Simulation summary

Formula; Space group; System; Functional; Remark; Surface energy γ [J/m²]
Ni2CoSi3(131); Cmmm; -; r2SCAN meta-GGA; -; 1.77
AlAuY2O5(21-30); P-6m2; -; r2SCAN meta-GGA; -; 0.95
GaBe2GeSiN5(101); C2221; -; r2SCAN meta-GGA; -; 2.35
IrSbTe; P213; (201) surface; r2SCAN+rVV10; -; 1.56
PtMo3N(110); Pm-3m; -; r2SCAN meta-GGA; -; 2.32
SnRu4Ge2Si(001); P1; -; r2SCAN meta-GGA; -; 1.67
Th2BiO2(112); I4/mmm; -; r2SCAN meta-GGA; -; 1.02
Os2LaLi2O7(311); Cmc21; -; r2SCAN meta-GGA; may be polar; 0.93
La4Ca5Ge10(001); Amm2; a different cut; r2SCAN meta-GGA; -; 0.56
La2B4O9; P-1; (110) surface; r2SCAN meta-GGA; -; 0.80
In5SbAs2P2(22-3); C2; -; r2SCAN+rVV10; -; 0.71
Mo2Tc2C3; C2/m; (31-1) surface; r2SCAN meta-GGA; -; 1.14
Cs2N3I(100); I4/mmm; -; r2SCAN+rVV10; -; 0.21
NaMoSeS; P-1; (01-1) surface; r2SCAN meta-GGA; -; 0.47
ReV2N3(11-20); P-6m2; -; r2SCAN meta-GGA; -; 1.77
InCdPS(01-15); R3m; -; r2SCAN+rVV10; may be polar; 0.95
RhPb; P6/mmm; (10-10) surface; r2SCAN+rVV10; -; 1.29
Pd16B3(310); C2/c; -; r2SCAN meta-GGA; -; 1.59
Be4Hg14GdLiSe20(10-1); P1; -; r2SCAN+rVV10; -; 0.41
Zn2CuNi(331); Fm-3m; nonmagnetic calculation; r2SCAN meta-GGA; -; 1.60
GaB4As5; C2; (21-1) surface; r2SCAN+rVV10; -; 1.36
Ti3Al3La5O18(10-10); P3; -; r2SCAN meta-GGA; -; 1.38
BaSi7P10(010); P1; -; r2SCAN+rVV10; may be polar; 0.99
Nb4N5(130); I4/m; -; r2SCAN meta-GGA; -; 1.40